Calculated properties

- monoclinic TlAuI6 [C2/m]: r2SCAN+SOC (remark: doubtful: it includes the strain energy of another functional's geometry) formation energy -0.36 eV/atom
- NbVC [Pnma]: SevenNet-l3i5 (machine-learned potential) (remark: without LO-TO splitting) highest zone-center phonon frequency 628 cm-1
- orthorhombic BaLaCuS3 [Cmcm]: PET-OMat-S+D3(BJ) (machine-learned potential) formation energy -1.83 eV/atom
- Mg8Au3Sn2 [Cmmm], (110) surface, 7.6 Å film: N12-SX work function 3.53 eV